Calculated properties

orthorhombic nickel gallium oxide NiGa2O4 [Imma]
functional: r2SCAN+U
number of electrons in occupied 2p states per O atom: 5.0
centre of gravity of the occupied O 2p states with respect to the top of the valence band: -3.57 eV

monoclinic indium protactinium bromide In3PaBr7 [Cm]
functional: HSE06
calculated band gap Eg: 2.88 eV

Ba8RhPt3 [R-3m]
functional: r2SCAN+rVV10
L* value: 68
redness (a*): -7
yellowness (b*): 13
C*: 14

monoclinic cerium thorium oxide Ce3Th3O11 [Pm]
functional: r2SCAN+U
orbital-resolved DOS at EF for Ce 5d (eV⁻¹ per Ce atom): 0.045
orbital-resolved DOS at EF for Ce 4f (eV⁻¹ per Ce atom): 3.22
orbital-resolved DOS at EF for Th 6d (eV⁻¹ per Th atom): 0.010
orbital-resolved DOS at EF for Th 5f (eV⁻¹ per Th atom): 0.011
orbital-resolved DOS at EF for O 2p (eV⁻¹ per O atom): 0.016

NaUZrSe4 [Imma]
functional: r2SCAN+rVV10
saturation magnetization: 0.17 T
spin polarization of the density of states at the Fermi level: 83 %

tetragonal MgAg2GeO4 [I-4]
functional: r2SCAN
elastic stiffness constant C11: 124 GPa
elastic stiffness constant C12: 112 GPa
elastic stiffness constant C13: 91.8 GPa
elastic stiffness constant C33: 107 GPa
elastic stiffness constant C44: 9.3 GPa
elastic stiffness constant C66: 33.3 GPa

hexagonal sodium selenide Na2Se2 [P63/mmc]
functional: r2SCAN+rVV10 shifted to the HSE06 gap
calculated onset–gap separation (E_onset − E_gap): 0.02 eV
optical absorption edge at 10 μm⁻¹ (direct transitions only): 2.96 eV
α_direct at λ = 589 nm: 4.1 per μm
photovoltaic efficiency limit of a 0.5 μm film from direct optical transitions: 31.6 %

BaTe3 [Pmma]
functional: r2SCAN+rVV10
barium electric field gradient (Vzz): -2.85 ×10²¹ V/m²
Ba quadrupolar asymmetry parameter ηQ: 0.03
unsigned quadrupole coupling constant (QCC) of Ba: 16.3 MHz
max. NQR freq. (Ba): 8.14 MHz

triclinic Na2PdS2O8 [P-1]
functional: r2SCAN
mean Bader atomic volume of sodium: 8.9 Å^3
mean Bader atomic volume of palladium: 19.0 Å^3
mean Bader atomic volume of sulfur: 3.5 Å^3
mean Bader atomic volume of oxygen: 16.0 Å^3

cubic YCaBaSbO6 [F-43m]
functional: r2SCAN
mean atoms-in-molecules (AIM) charge on Ba: 1.58 e
mean atoms-in-molecules (AIM) charge on Ca: 1.67 e
mean atoms-in-molecules (AIM) charge on Y: 2.22 e
mean atoms-in-molecules (AIM) charge on Sb: 3.09 e
mean atoms-in-molecules (AIM) charge on O: -1.43 e

YCoSi [P4/nmm]
functional: r2SCAN
mean Bader atomic volume of yttrium: 16.6 Å^3
mean Bader atomic volume of cobalt: 13.9 Å^3
mean Bader atomic volume of silicon: 22.2 Å^3

tetragonal intermetallic Zr2PtGa2 [P4/mbm]
functional: r2SCAN
⟨ε2^inter⟩ (800–2500 nm): 24

orthorhombic magnesium rhodium germanide Mg2Rh2Ge [Immm]
functional: r2SCAN
free-carrier plasma frequency: 5.81 eV
rms band velocity at the Fermi level: 7.30 ×10⁵ m/s
ρ0λ product: 11.3 ×10⁻¹⁶ Ω m²
minimum plasma frequency: 4.54 eV
Drude plasma energy (maximum over directions): 7.59 eV
ρλ along the most favorable axis: 7.37 ×10⁻¹⁶ Ω m²

hexagonal yttrium manganese carbide YMnC2 [P63/mmc]
functional: r2SCAN
free-carrier plasma frequency: 3.13 eV
rms band velocity at the Fermi level: 4.36 ×10⁵ m/s
ρ0λ product: 22.8 ×10⁻¹⁶ Ω m²
minimum plasma frequency: 2.36 eV
Drude plasma energy (maximum over directions): 3.46 eV
ρλ along the most favorable axis: 18.2 ×10⁻¹⁶ Ω m²

hexagonal zirconium aluminum silicide Zr3Al3Si2 [P-62m]
functional: r2SCAN
volume per atom: 17.8 Å³ per atom

monoclinic intermetallic Mg4Rh2In3 [C2/m]
functional: r2SCAN
free-carrier plasma frequency: 4.83 eV
rms band velocity at the Fermi level: 6.28 ×10⁵ m/s
ρ0λ product: 14.3 ×10⁻¹⁶ Ω m²
minimum plasma frequency: 4.09 eV
Drude plasma energy (maximum over directions): 5.85 eV
ρλ along the most favorable axis: 10.4 ×10⁻¹⁶ Ω m²